When the band of the antisymmetric Ru-C stretch of C bonded to O and Ru (mixed with the torsion of OH bonded to Si; one mode per cell) at the reacting site after the step Ru(chd)(CO)3 → Ru(chd)(CO)2* + CO (chd = 1,3-cyclohexadiene) on (101)-oriented alpha-cristobalite SiO₂ with 4.9 Q3 Si-OH surface sites per nm² (1.6 nm² cell) is calculated with DFT (PBEsol) (remark: the product may have lower forms), the mean length of the stretching bonds is 1.852 Å.
When the band of the antisymmetric N-H stretch of NH2 bonded to Si (one mode per cell) at the reacting site after the step N-H* + Hf(NEtMe)4 → N-Hf(NEtMe)3* + HNEtMe on β-Si₃N₄(0001) with NH₂ and NH coverages of 6.0 and 6.0 nm⁻² (1.5 nm² cell) is calculated with r2SCAN+rVV10 (remark: the product may have lower forms), the mean length of the stretching bonds is 1.013 Å and the Cartesian force constant between the bond's two atoms (along the bond) is 41.2 eV/Å².
When the band of the O-H stretch of hydrogen-bonded OH bonded to Ga and In (the higher in wavenumber of 2 such; one mode per cell) at the reacting site before the step O-H* + O-WF5* → (O)2WF4* + HF (earlier: WF6 binds at O-H and loses F as HF) on OH-terminated amorphous InGaZnO₄ (6.9 OH nm⁻²) (1.2 nm² cell) is calculated with r2SCAN+rVV10 (remark: one small patch, and a learned potential made the glass), the mean length of the stretching bonds is 0.972 Å, the Cartesian force constant between the bond's two atoms (along the bond) is 45.5 eV/Å² and the hydrogen-bond length from H to F is 1.98 Å.
When the band of the symmetric C-H stretch of CH3 bonded to N (2 modes per cell) at the reacting site after the step Si-H* + Mo(NtBu)2(NMe2)2 → Si-Mo(NtBu)2(NMe2)* + HNMe2 on Si(100)-(2×1), with one H on each dimer atom (1.2 nm² cell) is calculated with rev-vdW-DF2 (remark: the product may have lower forms), the mean length of the stretching bonds is 1.108 Å.
When the band of the Al-O stretch of OH bonded to two Al (3 modes per cell) at the reacting site after the step O-H* + HfCl4 → O-HfCl3* + HCl on α-Al₂O₃(0001) (hydroxylated, bridging OH: 15.3 nm⁻²) (1.4 nm² cell) is calculated with DFT (PBEsol) (remark: the product may have lower forms), the mean length of the stretching bonds is 1.810 Å.